Computed values

According to B3LYP-D4/C-PCM with 12 explicit outer waters, aqueous [Ru(NH3)4(OH)(H2O)]²⁺ (octahedral, doublet) has a mean bond length from Ru to ammonia of 2.115 Å, a mean bond length from Ru to hydroxide of 1.996 Å, a mean bond length from Ru to water of 2.125 Å, a number of hydrogen bonds donated to the outer waters of 8 and a number of hydrogen bonds accepted from the outer waters of 2.
According to r2SCAN+rVV10, a free-standing HfO₂ slab (parent phase: polar orthorhombic Pca21, orientation: (011), cation layers: 12) (P along c, adsorption of 1 OH⁻ on the P+ surface and 1 H⁺ on the P− surface per 37 Å²) (remark: not checked against measurements) has a mean bond length in cation layer 1 (counted from the polarization's positive face) of 2.075 Å, a mean bond length in cation layer 2 (counted from the polarization's positive face) of 2.126 Å, a mean bond length in cation layer 3 (counted from the polarization's positive face) of 2.134 Å, a mean bond length in cation layer 4 (counted from the polarization's positive face) of 2.131 Å, a mean bond length in cation layer 5 (counted from the polarization's positive face) of 2.132 Å and a mean bond length in cation layer 6 (counted from the polarization's positive face) of 2.131 Å.
At the a collision-limit estimate on PBE0-D3(BJ) level, the gas-phase reaction Ta(NtBu)(OiPr)3 → Ta(NtBu)(OiPr)2 + OiPr (remark: not checked against measurements) shows a log10 of an upper bound on the high-pressure rate constant in s⁻¹ (200 °C) of -30.0, a log10 of an upper bound on the high-pressure rate constant in s⁻¹ (300 °C) of -21.0 and a log10 of an upper bound on the high-pressure rate constant in s⁻¹ (400 °C) of -14.6.
At the harmonic transition-state theory on optB88-vdW//rev-vdW-DF2 level, the splitting of surface-bound SiOC(CH₃)(CHC(CH₃)(O)) into surface-bound acac and one Si adatom on the (0001) face of Co (acac: acetylacetonate) (remark: the same calculation in rev-vdW-DF2 missed its lab check on barriers) shows a log10 of the forward rate constant in s⁻¹ (200 °C) of 7.7, a log10 of the forward rate constant in s⁻¹ (300 °C) of 8.5, a log10 of the forward rate constant in s⁻¹ (400 °C) of 9.1 and a log10 of the backward rate constant in s⁻¹ (300 °C, per site at unit coverages) of 9.7.